Computed values

## Ag<sub>6</sub>Au<sub>5</sub>Ga (Immm)
HISS results
D(E) averaged from about 0.4 eV below to about 0.4 eV above E<sub>F</sub>: 0.215 states/eV per atom

## Ga<sub>3</sub>RuZr<sub>2</sub> (P6<sub>3</sub>/mmc), neutral ruthenium vacancy defect, 36-atom simulation cell
GGA-PBEsol results
D(E) averaged from about 0.4 eV below to about 0.4 eV above E<sub>F</sub>: 0.766 states/eV per atom

## CuMnTe<sub>2</sub> (P-4m2), neutral antisite copper on the manganese sublattice, 32-atom simulation cell
GGA-PBEsol results
D(E) averaged from about 0.4 eV below to about 0.4 eV above E<sub>F</sub>: 0.487 states/eV per atom
spin polarization ratio near the Fermi energy: 56.92 %
total spin magnetic moment of the cell: 26 Bohr magnetons
max. atomic spin moment m<sub>s</sub>: 3.895 Bohr magnetons

## Ru<sub>3</sub>Ta<sub>2</sub> (I4/mmm), neutral ruthenium vacancy defect (next to 6 Ru and 8 Ta), 25-atom simulation cell
revTPSS results
D(E) averaged from about 0.4 eV below to about 0.4 eV above E<sub>F</sub>: 0.636 states/eV per atom

## CoGa2Al6 (P31m), neutral Ga vacancy, 54-atom cell
r²SCAN results
D(E) averaged from about 0.4 eV below to about 0.4 eV above E<sub>F</sub>: 0.326 states/eV per atom

## MnSn<sub>2</sub> (I4/mcm), tantalum at the manganese position, sublattice concentration 1/8
HSE06 results
D(E) averaged from about 0.4 eV below to about 0.4 eV above E<sub>F</sub>: 0.424 states/eV per atom
spin polarization ratio near the Fermi energy: -19.51 %
total spin magnetic moment of the cell: 25.2 Bohr magnetons
max. atomic spin moment m<sub>s</sub>: 4.109 Bohr magnetons

## ordered Ge<sub>1.75</sub>Si<sub>1.25</sub>C (P1)
r²SCAN+SOC results
D(E) averaged from about 0.4 eV below to about 0.4 eV above E<sub>F</sub>: 0.131 states/eV per atom

## FePTa<sub>4</sub> (P4/mcc), tungsten at the tantalum position, sublattice concentration 1/16
TM results
D(E) averaged from about 0.4 eV below to about 0.4 eV above E<sub>F</sub>: 0.784 states/eV per atom

## AlPtZr (P-62m)
HISS+SOC results
remark: doubtful: the cells may differ in a second way, such as a distortion that only some of them made, so their differences needn't come from the stated change
D(E) averaged from about 0.4 eV below to about 0.4 eV above E<sub>F</sub>: 0.461 states/eV per atom

## Ba<sub>3</sub>Co<sub>4</sub>Ge<sub>4</sub> (I-43m)
SOGGA results
D(E) averaged from about 0.4 eV below to about 0.4 eV above E<sub>F</sub>: 0.820 states/eV per atom

## C<sub>4</sub>MoTi<sub>6</sub>V (R3m)
LDA results
D(E) averaged from about 0.4 eV below to about 0.4 eV above E<sub>F</sub>: 0.777 states/eV per atom

## CuHfSn (P6<sub>3</sub>mc)
HSE06 results
D(E) averaged from about 0.4 eV below to about 0.4 eV above E<sub>F</sub>: 0.278 states/eV per atom